First-principles data

MnWO4 in P2/c by r2SCAN+rVV10 → ΔEf -2.4 eV/atom; vs experimental value: formation enthalpy -1305 kJ/mol, or -2.254 eV/atom (monoclinic, 298 K)
CaNi5Si3 in Cmcm by r²SCAN → ΔEf -0.6 eV/atom